First-principles data

With r2SCAN+rVV10, from the Fermi surface, we obtain for Ti3Te4 in P63/m a ⟨ωp⟩ of 1.38 eV. With r2SCAN, harmonic, we obtain for SrPd3Ga2 in P6/mmm (at: L) a lowest optical phonon frequency ω_opt(Γ) in r2SCAN (< 0 if imaginary) of 45 1/cm, a highest optical phonon frequency at the Gamma point calculated with r2SCAN without LO/TO splitting of 233 1/cm, a lowest wavenumber of the cell-doubling phonons calculated with r2SCAN (negative if imaginary) of -30 1/cm, a largest imaginary phonon frequency (r2SCAN, given as negative, 0 if none) of -30 1/cm, a highest lattice vibrational frequency from the r2SCAN meta-GGA of 260 1/cm and a lowest phonon frequency at the L point (r2SCAN, negative values indicate imaginary modes) of -30 1/cm. With r2SCAN, we obtain for CaCu5 in P6/mmm a ΔEf of -0.12 eV/atom. With r2SCAN+rVV10, we obtain for ZrHfSiBr2 in #156 a net magnetization of 0.00 μB/atom.